Calculated properties

r2SCAN meta-GGA predicts that Ca2Ag2Ge (C2/m) has an absorption of a small sphere in water (400 to 700 nm) of 27 μm²/μm³ and an absorption of a small sphere in water (700 to 1350 nm) of 8.2 μm²/μm³.
r2SCAN meta-GGA gives Al$_{4}$CaLaRh$_{2}$ (Amm2, #38) an absorption of a small sphere in water (400 to 700 nm) of 20 μm²/μm³ and an absorption of a small sphere in water (700 to 1350 nm) of 6.1 μm²/μm³.
r2SCAN meta-GGA predicts that Ge$_{2}$Sr$_{2}$Zn (C2/m, #12) has an absorption of a small sphere in water (400 to 700 nm) of 9.8 μm²/μm³ and an absorption of a small sphere in water (700 to 1350 nm) of 3.1 μm²/μm³.
r2SCAN meta-GGA predicts that CuIrRhZr (Pmmm, #47) has an absorption of a small sphere in water (400 to 700 nm) of 7.8 μm²/μm³ and an absorption of a small sphere in water (700 to 1350 nm) of 4.1 μm²/μm³.
r2SCAN meta-GGA gives AlCa$_{2}$Si$_{2}$ (P4/mbm, #127) an absorption of a small sphere in water (400 to 700 nm) of 13 μm²/μm³ and an absorption of a small sphere in water (700 to 1350 nm) of 6.5 μm²/μm³.
r²SCAN+rVV10 predicts that Au$_{2}$BiCa$_{2}$ (Cmmm, #65) has an absorption of a small sphere in water (400 to 700 nm) of 19 μm²/μm³ and an absorption of a small sphere in water (700 to 1350 nm) of 6.3 μm²/μm³.
r2SCAN meta-GGA gives Au$_{14}$CuPd (P4/mmm, #123) an absorption of a small sphere in water (400 to 700 nm) of 30 μm²/μm³ and an absorption of a small sphere in water (700 to 1350 nm) of 2.3 μm²/μm³.
r2SCAN meta-GGA gives FeCoRh2 (I-4m2) an absorption of a small sphere in water (400 to 700 nm) of 10 μm²/μm³ and an absorption of a small sphere in water (700 to 1350 nm) of 3.3 μm²/μm³.